First-principles data

Q: What does r2SCAN ΔSCF give for the fluorine–fluorine complex (F$_{\mathrm{O}}$–F$_{\mathrm{O}}$) in wurtzite beryllia (space group P6$_{3}$mc, No. 186) (charge -2, atom: Be with 2 O at 1.74 to 1.83 Å, 2 Be at 2.05 to 2.20 Å and 1 F at 2.12 Å, 1.2 Å from the defect) (remark: such values missed their lab check, which had only other elements; functionals differ on Be's initial-state shifts)?
A: The initial-state component of the beryllium 1s XPS chemical shift, referenced to the defect-free host is -1.45 eV and the ΔE$_{B}$(Be 1s) due to final-state effects (vs. the pristine host) is -1.41 eV.

Q: What does r2SCAN ΔSCF give for the oxygen–beryllium complex (O$_{\mathrm{i}}$–Be$_{\mathrm{Si}}$) in 4H-carborundum (4H polytype, charge 0, on the Si site with 4 C at 1.89 to 1.90 Å, atom: Be with 1 O at 1.50 Å and 2 C at 1.71 Å, part of the defect) (remark: such values missed their lab check, which had only other elements; functionals differ on Be's initial-state shifts)?
A: The initial-state component of the Be 1s XPS chemical shift, referenced to beryllium substituting for silicon in the -2 charge state is 1.02 eV and the final-state screening term in ΔE$_{B}$(Be 1s) relative to Be_Si(q = -2) is 0.62 eV.